With r2SCAN, we obtain for Na3Sc2Pb3 [P63/mcm] a mean formation energy of a set of vacancies of 1.04 eV.

With r2SCAN, we obtain for the Er-Ag-In compound Er6Ag2In [Immm] a mean formation energy of a set of vacancies of 0.89 eV.

With r2SCAN, we obtain for the Mg-Ti-Rh compound Mg2TiRh3 [Cmmm] a mean formation energy of a set of vacancies of 2.08 eV.

Calculations on Rh5CdGa4 [P4/mmm] with r2SCAN yield a mean formation energy of a set of vacancies of 0.60 eV.

With r2SCAN, we obtain for the Li-Ba-Ca compound LiBaCa2 [P4mm] a mean formation energy of a set of vacancies of 0.69 eV.

Calculations on LaCuSb2 [P4/nmm] with r2SCAN yield a mean formation energy of a set of vacancies of 1.01 eV.

Calculations on the Sm-Cu-Al compound SmCuAl [P-62m] with r2SCAN yield a mean formation energy of a set of vacancies of 1.40 eV.

Calculations on Fe2Si (iron silicide) [P-3m1] with r2SCAN yield a mean formation energy of a set of vacancies of 1.08 eV.

With r2SCAN, we obtain for Ni3PtSb8 (nickel platinum antimonide) [P2/m] a mean formation energy of a set of vacancies of 1.68 eV.

With r2SCAN, we obtain for the Sc-Tl compound Sc3Tl [P6_3/mmc] a mean formation energy of a set of vacancies of 1.58 eV.

With r2SCAN, we obtain for CaFe2Si2 [I4/mmm] a mean formation energy of a set of vacancies of 2.10 eV.

Calculations on HfCoGe (hafnium cobalt germanide) [Pnma] with r2SCAN yield a mean formation energy of a set of vacancies of 2.18 eV.